DFT results

Q: What does HSE06 + SOC give for free carriers (electrons) in Ba2ZrTiN4 (#99)?
A: The Seebeck coefficient (1e+18 cm⁻³ doping, 600 K) is -524 μV/K, the Seebeck coefficient (1e+19 cm⁻³ doping, 600 K) is -326 μV/K and the Seebeck coefficient (1e+20 cm⁻³ doping, 600 K) is -132 μV/K.